Calculations on an O atom (in Cl3HMoO; bonded to H and Mo; accepting an H bond from O, donating an H bond to O) of the adsorbed product of the step O-MoCl4* + H2O → O-MoCl3(OH)* + HCl (earlier: MoCl5 binds at O-H and loses Cl as HCl) on α-cristobalite SiO2(101) with 4.9 single silanols per nm² (coverage 0.61 per nm²) with r²SCAN on r²SCAN+rVV10 geometries (remark: the product may have lower forms) yield a Bader charge on O in the ground state of -1.13 e, a Bader charge on O in the core-hole state, including the charge of the hole of -0.75 e and an increase in the adsorbate's Bader electron population with the core hole (an overestimate of the charge transfer) of 0.22.